First-principles data

According to r²SCAN, FeCo3Zn4 (space group P4/mmm) (+1.5% biaxial strain in the (001) plane) has a density of states within about 0.2 eV of the Fermi level of 0.417 states/eV per atom, a spin polarisation near the Fermi level of -14.07 %, a largest spin moment on one atom of 2.740 μB, an energy relative to the unstrained cell of 2.696 meV/atom and a mean in-plane stress, positive in tension of 2.151 GPa.